Simulation summary

According to r2SCAN+SOC, a (110)-oriented surface of CaMgLa2 intermetallic [P4mm] (film thickness 10.4 Å) has a mean density of states in a window of roughly ±0.2 eV centred on EF of 1.191 states/eV per atom.